tetragonal Sc3TiIr4 in P4/mmm / DFT-r2SCAN / E_f: -1.07 eV atom⁻¹
cryolite-type Na3ScF6, Se replacing F (site 1 of 3), 1 in 24 / PBE0-1/3 (remark: doubtful) / calculated largest energy gap near the Fermi level: 3.537 eV
(100) tetragonal ordered MgSn0.5Si0.5P2 surface in I-4, 5.8 Å film / N12-SX / calculated lowest direct band-gap energy E_dir: 1.867 eV
(010) orthorhombic ordered Hf0.5Zr1.5N surface in Amm2, 11.4 Å film / DFT-HSE06 (remark: doubtful: it includes the strain energy of another functional's geometry) / surface energy per unit area: 2.24 J/m²
Mg6CdZnO8 in Cmmm, neutral O vacancy (next to 2 Cd, 2 Mg and 2 Zn), 32-atom cell / DD-r²SCANH / calculated largest energy gap near the Fermi level: 3.614 eV / calculated energy gap between occupied and unoccupied states: 3.614 eV
6R-TaS2, Fe replacing Ta (site 1 of 2), 1 in 8 / r²SCAN+rVV10 / ΔE_sub: 2.34 eV
Ag2PO4 in Fddd, (001) surface, 14.8 Å film / HSEsol (remark: doubtful: it includes the strain energy of another functional's geometry) / surface energy per unit area: 0.78 J/m²
tetragonal YScAuAg in P4mm / PET-OMAD-S (machine-learned potential) / lowest q = 0 optical phonon frequency ν_opt (minus sign if imaginary): 76.68 cm⁻¹